Calculated properties

crystal & symmetry & case & functional & remark & me* [m_0] \\
\hline
InSbSn₂Te₅ & P2₁, monoclinic & two-dimensional structure, thickness of 2 layers & rev-vdW-DF2 & doubtful: differences from other cells or methods may come from unequal k-meshes, smearings or other settings & 0.23 \\
AtHfN & Pmmn, orthorhombic & two-dimensional structure, thickness of 2 layers & r2SCAN+D3(BJ) & - & 0.27 \\
AlCl3 & R-3 & sheet, 2 layers & HSE06+D3 & - & 1.24 \\
Ba2SrZr2PbO9 & P-3m1 & - & PBEsol & - & 0.65 \\